DFT results

RPBE on r²SCAN geometries run on In on Zr's site in amorphous Ru50Zr50, mean over sites (remark: not checked against measurements; a learned potential made the glass; only 1 site gave a value) finished: E_sub with μ_In and μ_Zr set to the bulk elements = 0.95 eV
optB88-vdW//rev-vdW-DF2 run on bond-breaking step HCOOH* → CHOH* + oxygen adatom on molybdenum (110) with a preadsorbed CO density of 10.7 nm⁻², supercell area of 1.12 nm² (remark: the same calculation in rev-vdW-DF2 missed its lab check on clean surfaces' barriers; any barrier to entering the layer is left out) finished: saddle-point energy with respect to the gaseous reactant = 0.15 eV
RPBE-D3//r²SCAN+rVV10 run on GaMe3 adsorbed on GaN(0001), with H on three in four of the top Ga atoms, adsorbed without dissociation, 0.95/nm² (remark: not checked against measurements; the slab has an unscreened polarization field; at best metastable, as a reacted form is lower in r2SCAN+rVV10; a bond of the surface opens) finished: adsorption energy (negative if bound) = -0.74 eV
RPBE run on diffusion of the interstitial H along the (112)[1-10] symmetric tilt grain boundary in θ-CuAl2 (remark: not checked against measurements) finished: energy of the defect at the boundary minus that of the same defect in bulk CuAl2 = -0.05 eV
PBEsol on r²SCAN geometries run on TaB2 (P6/mmm), vacancy-assisted lithium migration, substituting for Ta, as a complex with a vacant Ta site (remark: not checked against measurements; activation energies built on it missed their lab check) finished: barrier to migration parallel to the (001) plane = 6.35 eV, upper limit on the migration energy for diffusion in all three dimensions = 8.96 eV, energy of the highest solute–vacancy exchange transition state above the lowest-energy solute–vacancy pair = 2.10 eV
HSE06 run on substitutional point defect Hf_N in an unsupported h-BN monolayer (remark: the same atoms are lower as another defect; depends on the cell's size; a lower bound, as the guest's own compounds aren't counted; not checked against measurements) finished: uncharged-defect formation energy (B-rich, μ_Hf from bulk hcp Hf) = 7.97 eV, uncharged-defect formation energy (N-rich, μ_Hf from bulk hcp Hf) = 10.64 eV
DD-RSH-CAM run on rock-salt PbS, arsenic incorporated on the sulfur sublattice (AsS) (remark: this method missed its lab check) finished: most positive stable charge state = 0.00 e, lowest stable charge state = -1 e
r2SCAN run on HfSi2 (Cmcm), C49 structure with c < a < b, shearing of (010) planes toward [001], other stresses fully relaxed finished: strain along the plane normal under 1.4% shear = 0.0 %, strain along the plane normal under 3.5% shear = 0.1 %, strain along the plane normal under 7% shear = 0.4 %, strain along the plane normal under 10.5% shear = 0.9 %, strain along the plane normal under 14% shear = 1.7 %, strain along the plane normal under 17.5% shear = 2.6 %
ωB97M-V/C-PCM//B3LYP-D4 run on B-O hydrolysis step in the dissolution of borosilicate glass by liquid water (cluster model B(OH)2-OSi(OH)3), 1 extra explicit H2O, pure water, associative mechanism (remark: this method missed its lab check) finished: Gibbs free energy of activation ΔG‡ at 25 °C for the greatest climb from the reactants or any previously reached minimum = 85.8 kJ/mol, log10 of the per-bond transition state theory rate in s⁻¹ at 25 °C in pure H2O = -2.2
ωB97M-V//ωB97X-D3(BJ) run on the gas-phase dissociative ionization e⁻ + MgCp2(NH3) → MgCp(NH3) + Cp⁺ + 2 e⁻ (remark: not checked against measurements) finished: 0 K thermochemical threshold energy = 11.82 eV
r²SCAN+rVV10//rev-vdW-DF2 run on CCHCCCHCHCC on the (100) surface of rhodium (remark: the same calculation in rev-vdW-DF2 missed its lab check) finished: ΔE_f [CH4(g)/H2(g) reference] = 9.01 eV
ωB97M-V//ωB97X-D3(BJ) run on NbI5···(CH3)2NNH2 reactant complex on the gas-phase protonolysis pathway to Nb(CH3N(CH3)NH)I4 + HI, spin-zero state (remark: not checked against measurements) finished: 298 K enthalpy referenced to the isolated reactants = -95.7 kJ/mol